Calculated properties

GGA-PBEsol gives CaZnMo₂O₈ (I-4) a volume per atom of 11.7 A^3/atom.
HSE predicts that Hf₂CrN₃ (Immm) has a volume per atom of 11.0 A^3/atom.